With HSE06-D3(BJ)//r²SCAN+rVV10, we obtain for the reaction MoO2Cl2 → MoO2Cl* + Cl* at a full inhibitor layer of (dimethylamino)trimethylsilane (bound by SiMe3(NMe2) + H* → SiC3H9* + C2H7N; 3.1 per nm²) on hydroxyl-covered (1̄11) face of monoclinic-phase HfO₂ with 2.3 singly coordinated and 2.3 bridging OH species per nm² (surface cell area 1.31 nm²) (remark: not checked against measurements; the top may be a constrained point on the way into the layer; the top of the way in, as none of the reaction's own was located) a transition-state energy referenced to the reactants at infinite separation of 0.20 eV. Calculations on bis(ethylcyclopentadienyl)ruthenium adsorbed on a full inhibitor layer of benzenethiol (bound by PhSH → C6H5S* + ½ H2; 1.9 per nm²) on Ru(0001) (clean surface) (surface cell area 1.57 nm²) with transition-state theory on optB88-vdW//r²SCAN+rVV10 (remark: not checked against measurements; with estimated vibrations) yield a molecular desorption activation energy from the local Arrhenius slope at 250 °C of 0.81 eV, a log10 of the first-order rate constant for molecular desorption in s⁻¹ at 150 °C of 8.6, a log10 of the first-order rate constant for molecular desorption in s⁻¹ at 250 °C of 10.5 and a log10 of the first-order rate constant for molecular desorption in s⁻¹ at 350 °C of 11.7. Calculations on the reaction Mo(MeCp)(CO)2(NO) → Mo(MeCp)(CO)(NO)* + CO (Mo(MeCp)(CO)2(NO) = dicarbonyl(methylcyclopentadienyl)(nitrosyl)molybdenum) on a-Ta₂O₅ with a surface OH coverage of 4.7 per nm² (in-plane cell area 1.27 nm², pressure of the gas 10 Pa) with transition-state theory on r²SCAN+rVV10 (remark: this method missed its lab check on sticking probabilities; one patch of a glass that a learned potential made; other bonds change too; the slab has a lower form; with estimated vibrations) yield a log10 of the frequency factor for reaction of the adsorbed molecule in s⁻¹ at 250 °C of 12.3 and a decadic logarithm of the rate coefficient in s⁻¹ for reaction out of the adsorbed state at 250 °C of -0.9. With optB88-vdW//r²SCAN+rVV10, we obtain for the reaction Si(OH)(OtBu)3 → Si(OtBu)3* + OH* (Si(OH)(OtBu)3 = tris(tert-butoxy)(hydroxy)silane) on bare Cu(111) (1.48 nm² cell) (remark: not checked against measurements) an E(adsorbed products) − E(separated reactants), with the surface annealed of -0.04 eV. With transition-state theory on r²SCAN+rVV10, we obtain for the reaction SiMe2(NMe2)2 → SiMe2(NMe2)* + NMe2* (SiMe2(NMe2)2 = bis(dimethylamino)dimethylsilane) on wurtzite CoO(0001) with 5.7 bridging OH per nm² (a model of cobalt's native oxide) (1.40 nm² cell, gas at 10 Pa) (remark: this method missed its lab check on sticking probabilities) a log10(k_rev/s⁻¹) at 250 °C of 0.6. With rev-vdW-DF2//r²SCAN+rVV10, we obtain for tetrakis(dimethylamido)hafnium adsorbed on a full inhibitor layer of (dimethylamino)trimethylsilane (bound by SiMe3(NMe2) + H* → SiC3H9* + C2H7N; 3.4 per nm²), less one molecule per cell, on Si(100)-2×1 fully covered by H–Si–Si–OH dimers with the same orientation along the row (surface cell area 1.18 nm²) (remark: not checked against measurements) a molecular ΔE_ads (negative for binding) of -0.78 eV. Calculations on the reaction RuCpEt(CO)2 → Ru(C5H5)(CO)2* + Et* (RuCpEt(CO)2 = dicarbonyl(cyclopentadienyl)(ethyl)ruthenium) at a full inhibitor layer of butanethiol (bound by BuSH → C4H9S* + ½ H2; 5.6 per nm²) on bare TiN(100) (1.78 nm² cell, gas at 10 Pa) with transition-state theory on rev-vdW-DF2//r²SCAN+rVV10 (remark: not checked against measurements; from a constrained structure, not a true saddle; its electronic state is in doubt; the reference layer relaxed to a lower form; with estimated vibrations) yield a decadic logarithm of the rate coefficient in s⁻¹ for reaction out of the adsorbed state at 250 °C of -41.2. With rev-vdW-DF2//r²SCAN+rVV10, we obtain for the reaction N-H* + Ru(tmm)(CO)3 → N-Ru(CO)3(tmm·H)* (Ru(tmm)(CO)3 = tricarbonyl(trimethylenemethane)ruthenium) at a full inhibitor layer of 1,2-ethanedithiol (bound by ethanedithiol + NH2* → C2H5S2* + NH3; 3.4 per nm²), less one molecule per cell, on amorphous Si₃N₄ with 4.3 NH₂ and 4.3 NH per 100 Å² of surface (surface cell area 1.16 nm²) (remark: not checked against measurements; its edge-sharing tetrahedra may be unusually reactive; one patch of a glass that a learned potential made; the reference layer relaxed to a lower form; the slab has a lower form) a reaction energy to the adsorbed products, relative to the separated reactants of 0.44 eV.